| formula | case | functional | remark | binding energy (positive if bound) relative to 3 separate atoms of interstitial H 7.0 Å into the 4H-SiC (Fermi level at mid-gap of 4H-SiC) [eV] | binding energy (positive if bound) relative to 3 separate atoms of interstitial H 7.0 Å into the 4H-SiC (Fermi level at the CBM of 4H-SiC) [eV] |
|---|---|---|---|---|---|
| Si vacancy with added 3 H near the interface of SiO2 on the polar faces of 4H-SiC | 3.2 Å into the 4H-SiC from interface 1, the Si face, (0001), of 4H-SiC against SiO2 | r2SCAN | one site in one model; not checked against measurements | 12.08 | 7.63 |